Computed values

Formula, Symmetry, Theory, Energy per atom referenced to the I41/a structure [meV per atom]
copper zinc oxide (Cu2ZnO4), I4_1/amd, r²SCAN, -34.03